Compound, Space group, Theory, Result, lab value
Cu2 Nb1 O11 Ta3, "Cc, No. 9", r²SCAN+U, crystallographic density Dx 7.45 g cm⁻³; signed distance to the hull of all other phases (positive above) 29 meV atom⁻¹, -
N1 Sc2 Se1, "P63/mmc, No. 194", r2SCAN, crystallographic density Dx 4.94 g cm⁻³; signed distance to the hull of all other phases (positive above) 82 meV atom⁻¹; atomisation energy per atom 5.76 eV per atom; N(EF) 0.47 per eV per atom, -
Ca2 O6 Sb1 Tl1, "P21/c, No. 14", r²SCAN+rVV10, crystallographic density Dx 6.48 g cm⁻³; signed distance to the hull of all other phases (positive above) -6 meV atom⁻¹; atomisation energy per atom 4.89 eV per atom, -
Al1 N8 Zr6, "Fm-3m, No. 225", r2SCAN, crystallographic density Dx 6.24 g cm⁻³; signed distance to the hull of all other phases (positive above) 62 meV atom⁻¹; atomisation energy per atom 6.85 eV per atom; N(EF) 0.13 per eV per atom, -
Ca1 F3 Tl1, "R3c, No. 161", r2SCAN, crystallographic density Dx 5.73 g cm⁻³; signed distance to the hull of all other phases (positive above) 35 meV atom⁻¹; atomisation energy per atom 4.63 eV per atom, -
Be2 Br2 Cs1 I4 Li1, "P1, No. 1", r²SCAN+rVV10, crystallographic density Dx 4.15 g cm⁻³; signed distance to the hull of all other phases (positive above) 17 meV atom⁻¹; atomisation energy per atom 3.07 eV per atom, -
Bi1 Cl2 O4 Y1 Zr1, "I4mm, No. 107", r²SCAN+rVV10, crystallographic density Dx 6.30 g cm⁻³; signed distance to the hull of all other phases (positive above) 54 meV atom⁻¹; atomisation energy per atom 5.86 eV per atom, -
In2 Mg2 Pd1 Ru1, "P42/nnm, No. 134", r2SCAN, crystallographic density Dx 6.51 g cm⁻³; atomisation energy per atom 3.48 eV per atom; N(EF) 0.172 per eV per atom, -
Bi2 Pd1, "I4/mcm, No. 140", r²SCAN+rVV10, crystallographic density Dx 12.05 g cm⁻³; signed distance to the hull of all other phases (positive above) 66 meV atom⁻¹; atomisation energy per atom 3.34 eV per atom; N(EF) 0.44 per eV per atom, "Bi2 Pd1 (α, C2/m): density 11.65 g/cm³ (X-ray density)"
Fe1 H6 Li1 Na3, "R-3c, No. 167", r²SCAN+rVV10, crystallographic density Dx 2.11 g cm⁻³; signed distance to the hull of all other phases (positive above) -21 meV atom⁻¹; atomisation energy per atom 2.49 eV per atom, -
Pt2AuO6, Pnnm, r2SCAN, crystallographic density Dx 11.37 g cm⁻³; signed distance to the hull of all other phases (positive above) 110 meV atom⁻¹; atomisation energy per atom 3.85 eV per atom, -
B4 S7 Zn1, "C2, No. 5", r2SCAN, crystallographic density Dx 3.08 g cm⁻³; signed distance to the hull of all other phases (positive above) 102 meV atom⁻¹; atomisation energy per atom 4.39 eV per atom, -
Pd2 Rh1 Th1, "P4/mmm, No. 123", r²SCAN+rVV10, crystallographic density Dx 12.77 g cm⁻³; signed distance to the hull of all other phases (positive above) 3 meV atom⁻¹; atomisation energy per atom 6.14 eV per atom; N(EF) 0.37 per eV per atom, -
C1 O1 Re3, "P-3m1, No. 164", r2SCAN, crystallographic density Dx 16.37 g cm⁻³; signed distance to the hull of all other phases (positive above) 11 meV atom⁻¹; atomisation energy per atom 7.15 eV per atom; N(EF) 0.11 per eV per atom, -
Ca1 Mg1 Mn2 O4, "Pmn21, No. 31", r2SCAN, crystallographic density Dx 3.64 g cm⁻³; signed distance to the hull of all other phases (positive above) 79 meV atom⁻¹; atomisation energy per atom 5.13 eV per atom, -
Fe7Ga5Al19, R-3, r2SCAN, crystallographic density Dx 4.80 g cm⁻³; signed distance to the hull of all other phases (positive above) 46 meV atom⁻¹; atomisation energy per atom 3.86 eV per atom, -
MnP-type PdSi, Pnma, r2SCAN, crystallographic density Dx 7.56 g cm⁻³; atomisation energy per atom 4.89 eV per atom; N(EF) 0.249 per eV per atom, density 7.69 g/cm³
Cu3 Ga6 Y2 Zn8, "R-3m, No. 166", PBEsol, crystallographic density Dx 7.53 g cm⁻³; N(EF) 0.21 per eV per atom, -
C4 Hf8 N3, "C2/m, No. 12", r2SCAN, crystallographic density Dx 13.05 g cm⁻³; signed distance to the hull of all other phases (positive above) 0 meV atom⁻¹; atomisation energy per atom 7.80 eV per atom; N(EF) 0.21 per eV per atom, -
Hg1 Mg1 S4 Zn2, "I-42m, No. 121", r2SCAN, crystallographic density Dx 4.62 g cm⁻³; signed distance to the hull of all other phases (positive above) 30 meV atom⁻¹; atomisation energy per atom 3.04 eV per atom, -
Ga1 H1 Nb1 Ti2, "P4/mmm, No. 123", PBEsol, crystallographic density Dx 6.55 g cm⁻³; signed distance to the hull of all other phases (positive above) 43 meV atom⁻¹; N(EF) 0.81 per eV per atom, -
Bi1 Ta3, "Pm-3n, No. 223", r²SCAN+rVV10, crystallographic density Dx 16.51 g cm⁻³; signed distance to the hull of all other phases (positive above) 182 meV atom⁻¹; atomisation energy per atom 6.65 eV per atom; N(EF) 0.30 per eV per atom, -
ScTi5N6, C2/m, r2SCAN, crystallographic density Dx 5.23 g cm⁻³; signed distance to the hull of all other phases (positive above) 9 meV atom⁻¹; atomisation energy per atom 6.66 eV per atom; N(EF) 0.36 per eV per atom, -
CaAg2Sc2V2SiO12, I41/acd, r2SCAN, crystallographic density Dx 4.50 g cm⁻³; signed distance to the hull of all other phases (positive above) 22 meV atom⁻¹; atomisation energy per atom 5.93 eV per atom, -